[DFT (r2SCAN)] TaMn3Ni12 (P4/mmm): d(log moment)/d(log volume) = 0.75, bulk modulus = 197 GPa
[DFT (r2SCAN)] NiLa5 (Cm): d(log moment)/d(log volume) = 3.63, bulk modulus = 18.6 GPa
[DFT (r2SCAN)] Fe3Zr2Si (P6_3/mmc): d(log moment)/d(log volume) = 1.77, bulk modulus = 145 GPa
[DFT (r2SCAN)] In5MnCa (P4/mmm): d(log moment)/d(log volume) = 0.56, bulk modulus = 45.9 GPa